Formula; Symmetry; Case; Method; Substitutional energy [eV]
CaYSe2; R-3m; phosphorus dopant on a selenium site, 1 in 14; DFT (PBEsol); 0.4
Sn3Br2I4; P-3m1; indium dopant on a tin site (next to 3 Br and 3 I), 1 in 12; rVV10; 0.5